According to the RPA on a reaction (on r²SCAN's orbitals), LaPd$_{3}$Be$_{2}$ in P6/mmm (reaction: uptake_O2) has a RPA energy released on O$_{2}$ uptake of 11.67 eV per molecule.